DFT results

compound, symmetry, system, functional, result
Li3LuAt6, C2/m, -, DFT-HSE06, "ν of the strongest IR band at the HSE06 level 132 cm-1; HSE06 integrated intensity of the strongest infrared band 790 km/mol per formula unit; volume-normalised total infrared band strength at the HSE06 level 6.93 km/mol per Å³; HSE06 IR intensity ratio I_max/ΣI 31 %; frequency of the highest optical mode at Γ calculated with the HSE06 hybrid functional, neglecting LO–TO splitting 239 cm-1"
Zn3Se2S, Cc, -, DFT-r2SCAN, mean atomic volume 21.6 Å³ per atom
Cs₂TlCuVTe₄, C2, -, DFT-r2SCAN, formation enthalpy -0.70 eV/atom
K₂Ge₂Se₃, C2/m, -, r2SCAN+rVV10, K_0 27 GPa
K₂Pb₃ThF₁₂, P-6, -, DFT-r2SCAN, K_0 59 GPa
CaY₄BiSe₄, I4/m, -, r2SCAN+rVV10, magnetization M 0.00 μB per atom
Tl₂TeCl₆, Fm-3m, -, DFT-HSE06, "density of states effective mass for electrons m_de with the HSE06 hybrid functional 1.58 m₀; HSE06 Fermi surface complexity factor for electrons 4.2; HSE06 electron effective mass along the lightest direction 0.61 m₀; m_e* (HSE06, heaviest direction) 0.61 m₀; minimum vertical separation between the two lowest conduction bands near the CBM (HSE06) 0.69 eV; assured N_v*K* for electrons (HSE06) 4.2"
Nb₂SiTe₄, P2₁/c, spin polarization neglected, r2SCAN+rVV10, formation enthalpy -0.56 eV/atom